Calculated properties

| formula | system | functional | remark | ¹⁷⁷Hf Fermi contact hyperfine interaction [MHz] | axial part (A∥ − A_iso)/2 of the ¹⁷⁷Hf hyperfine tensor [MHz] |
|---|---|---|---|---|---|
| monoclinic hafnium oxide | aluminum-on-hafnium substitution adjacent to an oxygen vacancy defect, charge +2, spin 1/2, on the O site with 3 Hf at a mean 2.08 Å, about C1 symmetry, nucleus: Hf with 7 O at 2.03 to 2.25 Å, 4.69 Å from the atom with the most spin | r2SCAN on HSE06 geometries | the isotropic part lacks core polarization | 3.90 | 1.21 |